## BaY2CoO5 (space group #62)
hybrid DFT (HSE06) results
magnetic moment: 0.0 Bohr magnetons per atom

## ordered MgTe0.75Se0.25 (space group #31)
r2SCAN+rVV10 results
magnetic moment: 0.0 Bohr magnetons per atom

## CoNi2Bi2S2 (space group #12)
DFT (r2SCAN) results
magnetic moment: 0.0 Bohr magnetons per atom

## Pt2Sn3 (space group #194)
DFT (r2SCAN) results
magnetic moment: 0.0 Bohr magnetons per atom

## Co21Sn2B6 (space group #225)
DFT (r2SCAN) results
magnetic moment: 0.9 Bohr magnetons per atom
lab value: saturation moment per atom = 0.514 μB (tau (Cr23C6 type), per Co atom, extrapolated to 0 K and infinite field)

## Ru2WSi (space group P4/mmm)
DFT (r2SCAN) results
magnetic moment: 0.0 Bohr magnetons per atom

## AcBiOTe2 (space group #129)
optB86b-vdW results
magnetic moment: 0.0 Bohr magnetons per atom

## rock-salt PbTe (space group Fm-3m)
hybrid DFT (HSE06) results
magnetic moment: 0.0 Bohr magnetons per atom

## Mg2RhCu3 (space group #166)
DFT (r2SCAN) results
magnetic moment: 0.0 Bohr magnetons per atom

## Ba5P2O2 (space group #46)
r2SCAN+rVV10 results
magnetic moment: 0.0 Bohr magnetons per atom

## Y3GaO (space group Pnma)
r2SCAN+rVV10 results
magnetic moment: 0.2 Bohr magnetons per atom

## La3Pt2Zn3 (space group Cmcm)
DFT (r2SCAN) results
magnetic moment: 0.0 Bohr magnetons per atom

## Sr4CoTaO8 (space group Cmmm)
r2SCAN+U results
magnetic moment: 0.0 Bohr magnetons per atom

## Ta2Mn3Si (space group #194)
DFT (r2SCAN) results
magnetic moment: 0.0 Bohr magnetons per atom

## CaGeO3 (space group P21/c)
DFT (r2SCAN) results
magnetic moment: 0.0 Bohr magnetons per atom

## ordered Sc0.5Al0.5N (space group #33)
DFT (r2SCAN) results
magnetic moment: 0.0 Bohr magnetons per atom